First-principles data

## Y3RhTe (P21/m)
r2SCAN+rVV10 results
real part of the dielectric function at 633 nm: 2.1
absorptive part ε$_2$ of the complex permittivity for 633 nm light: 9.2

## NpOBr (P4/nmm)
r2SCAN+rVV10 results
m$_h$ (∥ ab): 8.6 m₀